First-principles data

Q: What does r²SCAN give for LaAu3Zn5 (P63/mmc, No. 194)?
A: The net magnetic moment is 0.00 μB per atom.

Task: estimate the r2SCAN+rVV10 result for Mg2SbSe3F (P-3m1, No. 164).
Answer: net magnetic moment 0.00 μB per atom

Q: What does r2SCANh give for Be2C (P63mc, No. 186)?
A: The net magnetic moment is 0.00 μB per atom.

Task: estimate the r2SCAN+rVV10 result for HfSbSiSe6 (Cm, No. 8).
Answer: net magnetic moment 0.00 μB per atom

Task: estimate the r²SCAN result for YInTiO5 (Pbam, No. 55).
Answer: net magnetic moment 0.00 μB per atom

Q: What does r²SCAN give for HfIrZnAl (F-43m, No. 216)?
A: The net magnetic moment is 0.00 μB per atom.

Task: estimate the r²SCAN result for FeAlGe2 (P-3m1) (remark: the magnetic order is undecided).
Answer: net magnetic moment 0.00 μB per atom

Task: estimate the HSE result for La4Fe6O15 (Cm, No. 8).
Answer: net magnetic moment 0.00 μB per atom

Q: What does r²SCAN give for VFeP (Pnma, No. 62)?
A: The net magnetic moment is 0.00 μB per atom.

Task: estimate the r²SCAN result for Mn9Ir4Pd7 (P4/m).
Answer: net magnetic moment 0.17 μB per atom

Task: estimate the r2SCAN+U result for Ni5GeO4(BO3)2 (C2/c, No. 15).
Answer: net magnetic moment 0.00 μB per atom

Q: What does GGA-PBEsol give for Mn2GaN (P63/mmc, No. 194)?
A: The net magnetic moment is 0.00 μB per atom.

Q: What does r²SCAN give for Mn2RhPd2 (Cmmm, No. 65) (remark: the magnetic order is undecided)?
A: The net magnetic moment is 0.88 μB per atom.

Task: estimate the r2SCANh result for Ti2ON2 (C2/m, No. 12).
Answer: net magnetic moment 0.00 μB per atom

Task: estimate the r²SCAN result for Zr3Nb2Sn2Si (P63/mmc, No. 194).
Answer: net magnetic moment 0.00 μB per atom

Task: estimate the r2SCAN+rVV10 result for FePb2Sb (C2/m) (remark: the magnetic order is undecided).
Answer: net magnetic moment 0.67 μB per atom